DFT results

At the optB88-vdW//rev-vdW-DF2 level, the dissociation step *CCCO → *C2 + *CO on the (101̄5) facet of Ru (remark: not checked against measurements) shows a reaction energy (each species adsorbed separately) of -0.93 eV. At the rev-vdW-DF2//r2SCAN+rVV10 level, the reaction GaMe3 → GaMe2* + Me* (GaMe3 = trimethylgallium) at a full inhibitor layer of butanethiol (bound by BuSH → C4H9S* + ½ H2; 5.9 per nm²), less one molecule per cell, on bare (110) face of molybdenum (1.54 nm² surface unit cell) (remark: not checked against measurements) shows a reaction energy (from the separated reactants to the adsorbed products) of -0.60 eV.